{"compound": "3C-SiC", "space_group": "F-43m", "system": "interstitial Ti, charge +4, no free-carrier scattering, 1e20 defects/cm³", "method": "HSE06 (partly with r2SCAN force constants) + T-matrix and Boltzmann transport", "remark": "the same calculation in r2SCAN missed its lab check on dopants that give free carriers; the defect's scattering is probably a little low; may not be converged in the phonon mesh; from a small supercell, whose images affect the defect strongly", "lattice thermal conductivity κL at 200 K [W m⁻¹ K⁻¹]": 351, "lattice thermal conductivity κL at 400 K [W m⁻¹ K⁻¹]": 181, "lattice thermal conductivity κL at 600 K [W m⁻¹ K⁻¹]": 128}
{"compound": "diamond-cubic Ge", "space_group": "Fd-3m", "system": "C on Ge's site, neutral, 1e20 defects/cm³", "method": "PBEsol (partly with r2SCAN force constants) + T-matrix and Boltzmann transport", "remark": "the same calculation in r2SCAN missed its lab check; the host's gap nearly or wholly closes in this functional; sensitive to a small gap between the defect's levels", "lattice thermal conductivity κL at 200 K [W m⁻¹ K⁻¹]": 60.7, "lattice thermal conductivity κL at 400 K [W m⁻¹ K⁻¹]": 30.3, "lattice thermal conductivity κL at 600 K [W m⁻¹ K⁻¹]": 19.8}
{"compound": "zinc-blende InP", "space_group": "F-43m", "system": "Sb on In's site, neutral, 1e20 defects/cm³", "method": "HSE06 (partly with r2SCAN force constants) + T-matrix and Boltzmann transport", "remark": "the same calculation in r2SCAN missed its lab check; from a small supercell, whose images affect the defect strongly; the force constants are rough", "lattice thermal conductivity κL at 200 K [W m⁻¹ K⁻¹]": 24.1, "lattice thermal conductivity κL at 400 K [W m⁻¹ K⁻¹]": 14.8, "lattice thermal conductivity κL at 600 K [W m⁻¹ K⁻¹]": 10.6}
{"compound": "alpha-Ga2O3", "space_group": "R-3c", "system": "C on Ga's site, charge +1, C relaxed off the site, no free-carrier scattering, 1e20 defects/cm³, averaged over directions", "method": "HSE06 (partly with r2SCAN force constants) + T-matrix and Boltzmann transport", "remark": "the same calculation in r2SCAN missed its lab check on dopants that give free carriers; the defect's scattering is probably a little low", "lattice thermal conductivity κL at 200 K [W m⁻¹ K⁻¹]": 17.8, "lattice thermal conductivity κL at 400 K [W m⁻¹ K⁻¹]": 9.07, "lattice thermal conductivity κL at 600 K [W m⁻¹ K⁻¹]": 6.28}
{"compound": "zinc-blende GeSi", "space_group": "F-43m", "system": "Ga on Si's site, ordered model, charge -1, no free-carrier scattering, 1e20 defects/cm³", "method": "r2SCAN + T-matrix and Boltzmann transport", "remark": "this method missed its lab check on dopants that give free carriers; the real, disordered material conducts heat much less well", "lattice thermal conductivity κL at 200 K [W m⁻¹ K⁻¹]": 104, "lattice thermal conductivity κL at 400 K [W m⁻¹ K⁻¹]": 57.5, "lattice thermal conductivity κL at 600 K [W m⁻¹ K⁻¹]": 41.2}
{"compound": "zinc-blende boron monoarsenide", "system": "Mg_B, charge -1, no free-carrier scattering, 1e20 defects/cm³", "method": "r2SCAN + T-matrix and Boltzmann transport", "remark": "this method missed its lab check on dopants that give free carriers", "lattice thermal conductivity κL at 200 K [W m⁻¹ K⁻¹]": 175, "lattice thermal conductivity κL at 400 K [W m⁻¹ K⁻¹]": 109, "lattice thermal conductivity κL at 600 K [W m⁻¹ K⁻¹]": 86.8}
{"compound": "wurtzite aluminium nitride", "system": "Mn_i, charge +1, no free-carrier scattering, 1e20 defects/cm³, averaged over directions", "method": "HSE06 (partly with r2SCAN force constants) + T-matrix and Boltzmann transport", "remark": "the same calculation in r2SCAN missed its lab check on dopants that give free carriers; the defect's scattering is probably a little low", "lattice thermal conductivity κL at 200 K [W m⁻¹ K⁻¹]": 271, "lattice thermal conductivity κL at 400 K [W m⁻¹ K⁻¹]": 138, "lattice thermal conductivity κL at 600 K [W m⁻¹ K⁻¹]": 94.8}
{"compound": "rutile tin(IV) oxide", "space_group": "P4_2/mnm", "system": "Au_Sn, charge +1, no free-carrier scattering, 1e20 defects/cm³, averaged over directions", "method": "r2SCAN + T-matrix and Boltzmann transport", "remark": "this method missed its lab check on dopants that give free carriers; the defect's scattering is probably a little low", "lattice thermal conductivity κL at 200 K [W m⁻¹ K⁻¹]": 61.2, "lattice thermal conductivity κL at 400 K [W m⁻¹ K⁻¹]": 29.2, "lattice thermal conductivity κL at 600 K [W m⁻¹ K⁻¹]": 19.1}
{"compound": "C", "space_group": "Fd-3m", "system": "interstitial Cl, charge -1, no free-carrier scattering, 1e20 defects/cm³", "method": "r2SCAN + T-matrix and Boltzmann transport", "remark": "this method missed its lab check on dopants that give free carriers", "lattice thermal conductivity κL at 200 K [W m⁻¹ K⁻¹]": 1200, "lattice thermal conductivity κL at 400 K [W m⁻¹ K⁻¹]": 457, "lattice thermal conductivity κL at 600 K [W m⁻¹ K⁻¹]": 373}
{"compound": "zinc-blende gallium monoarsenide", "system": "O_As, charge -1, O relaxed off the site, no free-carrier scattering, 1e20 defects/cm³", "method": "PBEsol (partly with r2SCAN force constants) + T-matrix and Boltzmann transport", "remark": "the same calculation in r2SCAN missed its lab check on dopants that give free carriers; the defect's scattering is probably a little low; from a small supercell, whose images affect the defect strongly; rough, as an atom is too loosely held to be harmonic", "lattice thermal conductivity κL at 200 K [W m⁻¹ K⁻¹]": 13.6, "lattice thermal conductivity κL at 400 K [W m⁻¹ K⁻¹]": 9.93, "lattice thermal conductivity κL at 600 K [W m⁻¹ K⁻¹]": 7.72}
{"compound": "α-aluminium oxide", "space_group": "R-3c", "system": "W_Al, neutral, 3 unpaired electrons, 1e20 defects/cm³, averaged over directions", "method": "PBEsol (partly with r2SCAN force constants) + T-matrix and Boltzmann transport", "remark": "the same calculation in r2SCAN missed its lab check; leaves out scattering by the defect's spin or reorientation; may not be converged in the phonon mesh", "lattice thermal conductivity κL at 200 K [W m⁻¹ K⁻¹]": 36.1, "lattice thermal conductivity κL at 400 K [W m⁻¹ K⁻¹]": 18.4, "lattice thermal conductivity κL at 600 K [W m⁻¹ K⁻¹]": 12.9}
{"compound": "zinc-blende aluminium arsenide", "space_group": "F-43m", "system": "Ga_Al, neutral, 1e20 defects/cm³", "method": "HSE06 (partly with r2SCAN force constants) + T-matrix and Boltzmann transport", "remark": "the same calculation in r2SCAN missed its lab check", "lattice thermal conductivity κL at 200 K [W m⁻¹ K⁻¹]": 86.7, "lattice thermal conductivity κL at 400 K [W m⁻¹ K⁻¹]": 46.0, "lattice thermal conductivity κL at 600 K [W m⁻¹ K⁻¹]": 30.9}
{"compound": "wurtzite gallium mononitride", "system": "As_Ga, charge +2, no free-carrier scattering, 1e20 defects/cm³, averaged over directions", "method": "PBEsol (partly with r2SCAN force constants) + T-matrix and Boltzmann transport", "remark": "the same calculation in r2SCAN missed its lab check on dopants that give free carriers; the defect's scattering is probably a little low", "lattice thermal conductivity κL at 200 K [W m⁻¹ K⁻¹]": 277, "lattice thermal conductivity κL at 400 K [W m⁻¹ K⁻¹]": 123, "lattice thermal conductivity κL at 600 K [W m⁻¹ K⁻¹]": 80.4}
{"compound": "β-trisilicon tetranitride", "space_group": "P6_3/m", "system": "H_i, charge -1, no free-carrier scattering, 1e20 defects/cm³, averaged over directions", "method": "r2SCAN + T-matrix and Boltzmann transport", "remark": "this method missed its lab check on dopants that give free carriers; the defect's scattering is probably a little low; this method makes the pure crystal's conductivity far too high", "lattice thermal conductivity κL at 200 K [W m⁻¹ K⁻¹]": 224, "lattice thermal conductivity κL at 400 K [W m⁻¹ K⁻¹]": 103, "lattice thermal conductivity κL at 600 K [W m⁻¹ K⁻¹]": 67.3}
{"compound": "MgO", "space_group": "Fm-3m", "system": "vacancy on O's site, charge +2, no free-carrier scattering, 1e20 defects/cm³", "method": "HSE06 (partly with r2SCAN force constants) + T-matrix and Boltzmann transport", "remark": "the same calculation in r2SCAN missed its lab check on dopants that give free carriers; the defect's scattering is probably a little low; a lower structure may have been missed; this charge state may not be the stable one", "lattice thermal conductivity κL at 200 K [W m⁻¹ K⁻¹]": 65.2, "lattice thermal conductivity κL at 400 K [W m⁻¹ K⁻¹]": 32.9, "lattice thermal conductivity κL at 600 K [W m⁻¹ K⁻¹]": 21.6}
{"compound": "BN", "space_group": "F-43m", "system": "Cl on N's site, charge +1, 1 unpaired electron, no free-carrier scattering, 1e20 defects/cm³", "method": "r2SCAN + T-matrix and Boltzmann transport", "remark": "this method missed its lab check on dopants that give free carriers; the defect's scattering is probably a little low; leaves out scattering by the defect's spin or reorientation", "lattice thermal conductivity κL at 200 K [W m⁻¹ K⁻¹]": 798, "lattice thermal conductivity κL at 400 K [W m⁻¹ K⁻¹]": 311, "lattice thermal conductivity κL at 600 K [W m⁻¹ K⁻¹]": 246}